DFT results

Calculations on ZrNi2 [Cmcm] with DFT (r2SCAN) yield a plasma frequency of 3.68 eV, a rms Fermi velocity of 2.97 ×10⁵ m/s, a resistivity times mean free path of 12.3 ×10⁻¹⁶ Ω m², a lowest plasma frequency of 2.95 eV, a highest plasma frequency of 4.05 eV and a resistivity times mean free path along best axis of 9.40 ×10⁻¹⁶ Ω m².

With DFT (r2SCAN), we obtain for ThSiS [I4/mmm] a plasma frequency of 3.31 eV, a rms Fermi velocity of 7.33 ×10⁵ m/s, a resistivity times mean free path of 36.3 ×10⁻¹⁶ Ω m², a lowest plasma frequency of 1.02 eV, a highest plasma frequency of 3.99 eV and a resistivity times mean free path along best axis of 25.4 ×10⁻¹⁶ Ω m².

Calculations on NbWB3 [Cmcm] with DFT (r2SCAN) yield a plasma frequency of 5.74 eV, a rms Fermi velocity of 6.26 ×10⁵ m/s, a resistivity times mean free path of 9.97 ×10⁻¹⁶ Ω m², a lowest plasma frequency of 3.95 eV, a highest plasma frequency of 6.76 eV and a resistivity times mean free path along best axis of 7.41 ×10⁻¹⁶ Ω m².

Calculations on Y5Ru2Sb [I4/mcm] with DFT (r2SCAN) yield a plasma frequency of 2.31 eV, a rms Fermi velocity of 2.47 ×10⁵ m/s, a resistivity times mean free path of 25.1 ×10⁻¹⁶ Ω m², a lowest plasma frequency of 2.14 eV, a highest plasma frequency of 2.61 eV and a resistivity times mean free path along best axis of 19.6 ×10⁻¹⁶ Ω m².

With r²SCAN+rVV10, we obtain for Tl3Mn2ScTe6 [C2/m] a plasma frequency of 2.44 eV, a rms Fermi velocity of 4.17 ×10⁵ m/s, a resistivity times mean free path of 38.3 ×10⁻¹⁶ Ω m², a lowest plasma frequency of 2.22 eV, a highest plasma frequency of 2.75 eV and a resistivity times mean free path along best axis of 29.8 ×10⁻¹⁶ Ω m².

Calculations on ScTiZn2 [P4/mmm] with DFT (r2SCAN) yield a plasma frequency of 3.34 eV, a rms Fermi velocity of 4.34 ×10⁵ m/s, a resistivity times mean free path of 20.0 ×10⁻¹⁶ Ω m², a lowest plasma frequency of 2.76 eV, a highest plasma frequency of 4.28 eV and a resistivity times mean free path along best axis of 12.9 ×10⁻¹⁶ Ω m².

With DFT (r2SCAN), we obtain for YCuBC [P4/nmm] a plasma frequency of 4.11 eV, a rms Fermi velocity of 5.93 ×10⁵ m/s, a resistivity times mean free path of 18.2 ×10⁻¹⁶ Ω m², a lowest plasma frequency of 3.11 eV, a highest plasma frequency of 4.52 eV and a resistivity times mean free path along best axis of 15.0 ×10⁻¹⁶ Ω m².

With DFT (r2SCAN), we obtain for Ta4CS5 [C2/m] a plasma frequency of 2.90 eV, a rms Fermi velocity of 5.94 ×10⁵ m/s, a resistivity times mean free path of 36.7 ×10⁻¹⁶ Ω m², a lowest plasma frequency of 0.64 eV, a highest plasma frequency of 4.79 eV and a resistivity times mean free path along best axis of 14.2 ×10⁻¹⁶ Ω m².

Calculations on Cu3P (tricopper phosphide) [P-3m1] with DFT (r2SCAN) yield a plasma frequency of 2.96 eV, a rms Fermi velocity of 6.05 ×10⁵ m/s, a resistivity times mean free path of 37.8 ×10⁻¹⁶ Ω m², a lowest plasma frequency of 2.47 eV, a highest plasma frequency of 3.17 eV and a resistivity times mean free path along best axis of 32.9 ×10⁻¹⁶ Ω m².

With DFT (r2SCAN), we obtain for Ba3Zn8 [Immm] a plasma frequency of 3.62 eV, a rms Fermi velocity of 4.32 ×10⁵ m/s, a resistivity times mean free path of 17.7 ×10⁻¹⁶ Ω m², a lowest plasma frequency of 3.04 eV, a highest plasma frequency of 3.94 eV and a resistivity times mean free path along best axis of 14.2 ×10⁻¹⁶ Ω m².

With DFT (r2SCAN), we obtain for Ba5Au2Ga2 [Cmce] a plasma frequency of 1.52 eV, a rms Fermi velocity of 2.01 ×10⁵ m/s, a resistivity times mean free path of 46.6 ×10⁻¹⁶ Ω m², a lowest plasma frequency of 1.43 eV, a highest plasma frequency of 1.59 eV and a resistivity times mean free path along best axis of 43.5 ×10⁻¹⁶ Ω m².

With DFT (r2SCAN), we obtain for MgIr2Zn3 [Cmmm] a plasma frequency of 5.17 eV, a rms Fermi velocity of 7.85 ×10⁵ m/s, a resistivity times mean free path of 15.1 ×10⁻¹⁶ Ω m², a lowest plasma frequency of 4.59 eV, a highest plasma frequency of 5.70 eV and a resistivity times mean free path along best axis of 12.5 ×10⁻¹⁶ Ω m².